Calculated properties

K4Li2HgS4 (I4/mmm) was studied in r2SCAN+rVV10, where its calculated least direct gap equals 2.39 eV. Ca2BN2(N3) (C2/m) was studied in r2SCAN, from the elastic constants, where its longitudinal sound speed of a polycrystal equals 5.71 km/s, its shear sound speed of a polycrystal equals 2.52 km/s and its Debye temperature from the elastic constants equals 314 K. A15 IrV3 was studied in r2SCAN, where its formation energy equals -0.6 eV per atom. Within r2SCAN+rVV10, SnZr2O2Se4 (P-3m1) is found to have a formation energy of -1.9 eV per atom. Within HSE06, ThRb2F6 (P-62m) is found to have a calculated least direct gap of 8.78 eV. Within r2SCAN, Be2Ta2Ti (P4/mbm) (without spin polarization) is found to have a volume of 14 Å³ per atom. Sn2Ni3Sm (P-62m) was studied in PBE, where its formation energy equals -0.4 eV per atom. Within r2SCAN+D4, P4O4S6 (P-42_1c) is found to have a calculated band gap of 3.6 eV. Within r2SCAN, Pb2TiO6C (R-3) is found to have a formation energy of -1.9 eV per atom. Within r2SCAN+U, V2ReBr8 (C2/m) is found to have a calculated band gap of 0.8 eV. Re6BC3 (P-6m2) was studied in r2SCAN, where its density equals 17.57 g/cm³, its energy above competing phases equals 30 meV/atom, its cohesive energy equals 7.54 eV/atom and its states at Fermi level equals 0.23 per eV per atom. NbW8Cr (R3m) was studied in r2SCAN, where its density equals 17.10 g/cm³, its energy above competing phases equals 56 meV/atom, its cohesive energy equals 7.33 eV/atom and its states at Fermi level equals 0.40 per eV per atom. Within r2SCAN, PtBaF5 (P-1) is found to have a density of 6.47 g/cm³ and a cohesive energy of 4.42 eV/atom. Cs4Fe5O10 (C2) was studied in r2SCAN+U, where its volume equals 19 Å³ per atom. NbVO4H (Cc) was studied in r2SCAN+rVV10, where its magnetic moment equals 0.4 μB per atom. Within r2SCAN, Mg2MnN3 (Cmc21) is found to have a volume of 12 Å³ per atom.